Simulation summary

We ran r2SCAN+rVV10 on CuAu-ordered Ga2SbAs [P-4m2] and found that its formation energy per atom is -0.28 eV per atom.
We ran r2SCAN+rVV10 on Si$_{4}$C$_{4}$F [P$\bar{3}$m1] and found that its magnetization M is 0.00 μB per atom.
When TiZnGa$_{2}$ [Pmma] is calculated with r2SCAN meta-GGA, the bulk modulus K is 118 GPa.
We ran r2SCAN meta-GGA on CrZr$_{31}$O$_{15}$N$_{33}$ [P1] and found that its energy above the convex hull of competing phases is 34 meV atom⁻¹.
When Sc$_{2}$ZrTi$_{2}$N$_{5}$ [R$\bar{3}$m] is calculated with DFT (PBEsol), the shear elastic modulus is 183 GPa and the elastic modulus is 444 GPa.
We ran r2SCAN meta-GGA on BeGa$_{2}$GeN$_{4}$ [Pmn2$_{1}$] and found that its formation energy per atom is -0.69 eV per atom.
When the (132) surface of SrCaLaCu2ZnSi3 [C2/m] is calculated with r2SCAN meta-GGA, the work function is 3.53 eV.
When Co$_{5}$Ir$_{4}$ [Cmcm] is calculated with r2SCAN meta-GGA, the maximum magnetic moment on an individual atom is 2.03 μ_B, the μ_0M_s is 0.00 T, the magnitude of the spin polarization at the Fermi level is 0.00 % and the energy change from FM to the most stable non-FM ordering is -19 meV per magnetic atom.
We ran r2SCAN meta-GGA on CdSe$_{3}$I$_{2}$ [P$\bar{3}$] and found that its mean atomic volume is 36.5 Å^3/atom.
We ran r2SCAN, against HSE06's band edges on interstitial Cl in Bi2GeTeO8 [C2] and found that its donor level below the CBM is 2.40 eV, its trap depth of the deepest defect level, relative to the nearest band edge is 1.33 eV and its acceptor level above the VBM is 1.33 eV.
We ran r2SCAN meta-GGA on Be$_{8}$B$_{2}$Cl$_{5}$F$_{17}$ [Pm] and found that its theoretical density is 1.79 g cm⁻³ and its atomisation energy per atom is 4.97 eV per atom.
We ran r2SCAN+rVV10 on a (001) slab of HgZn$_{6}$BeTe$_{8}$ [P$\bar{4}$2m] and found that its surface energy is 0.48 J/m2.